Calculated properties

| compound | space group | system | method | minimum principal component of the elastic dipole tensor, charge state +1, Fermi level at the valence band maximum (positive for expansion) [eV] | middle eigenvalue of the elastic dipole tensor, charge state +1, E_F at the valence band maximum (positive for lattice expansion) [eV] | largest eigenvalue of the defect force-dipole tensor at charge +1, with the Fermi level at the valence band edge (positive when the defect expands the lattice) [eV] |
|---|---|---|---|---|---|---|
| diamond cubic elemental silicon | Fd-3m, No. 227 | Fe on a lattice site, ground-state configuration in each charge state | HSE | -1.4 | -1.4 | 6.4 |